Simulation summary

Calculations on silver interstitial in amorphous TiO₂ (charge state +1, averaged over cells) with r²SCAN (remark: a learned potential made the glass) yield a Bader charge of Ag (at the transition state of migration) of 0.68 e, a net spin moment (at the transition state of migration) of 0.0 μB, a distance from Ag to its nearest atom (at the transition state of migration) of 2.11 Å and a strain energy of the glass (at the transition state of migration) of 1.30 eV. With r²SCAN, we obtain for an isolated Ag atom dissolved in a-SiO₂ (OH:Si = 1:6) (charge state +2, averaged over the lowest-energy site in each cell) (remark: the glass is a bond-switching model; an electronic state is unsure) a Bader charge of Ag of 1.09 e and a net spin moment of 1 μB. Calculations on atomic Ag incorporated interstitially in a-C:H ([H] = 36 at.%) (charge state -1, averaged over the lowest-energy site in each cell) with r²SCAN (remark: the glass is a bond-switching model) yield a Bader charge of Ag of 0.18 e and a net spin moment of 0.0 μB. With r²SCAN, we obtain for Ag on Ti's site in tetragonal SrTiO3 (I4/mcm) (charge +1, atom: Ag with 6 O at 1.98 Å, part of the defect) (remark: metastable, as the same atoms form a lower defect) a Bader charge of Ag (ground state) of 1.50 e. Calculations on an extra Ag atom in amorphous Ta39Al14N47 (relaxed from the largest voids, mean over sites) with r²SCAN (remark: a learned potential made the glass) yield a Bader charge of Ag (at the easiest hop's saddle) of -0.10 e, a Bader volume of Ag (at the easiest hop's saddle) of 18.3 Å³, a magnetic moment of Ag (at the easiest hop's saddle) of 0 μB and a distance from Ag to its nearest atom (at the easiest hop's saddle) of 2.28 Å. With r²SCAN, we obtain for an extra Ag atom in hydrogenated amorphous silicon carbonitride (SiCN:H) with 39% H (charge 0, mean over cells) (remark: the glass is a bond-switching model) a Bader charge of Ag (at the start of migration) of 0.07 e, a net spin moment (at the start of migration) of 1 μB, a distance from Ag to its nearest atom (at the start of migration) of 2.31 Å and a strain energy of the glass (at the start of migration) of 0.34 eV. With r²SCAN, we obtain for an extra Ag atom in fluorosilicate glass (SiOF) with 7% F (charge state 0, averaged over cells) (remark: the glass is a bond-switching model) a Bader charge of Ag (at the start of migration) of 0.12 e, a net spin moment (at the start of migration) of 1 μB, a distance from Ag to its nearest atom (at the start of migration) of 3.09 Å and a strain energy of the glass (at the start of migration) of 0.01 eV. Calculations on silver diffusion by exchange with a vacancy in orthorhombic Ni₂Si (Pnma) (Ni sublattice, paired with V_Ni, lattice parameters b < a < c) with r²SCAN yield a Bader charge of Ag (at the transition state) of -0.29 e, a magnetic moment of Ag (at the transition state) of 0 μB, a relaxation volume (at the transition state) of 6.7 Å³, a shortest Ag-Si distance (at the transition state) of 2.44 Å and a shortest Ag-Ni distance (at the transition state) of 2.59 Å.